DFT results

r2SCAN+rVV10 gives the (11-20) surface of Y2C electride in R-3m (10.7 Å film) a density of states within about 0.2 eV of the Fermi energy of 0.816 states/eV per atom.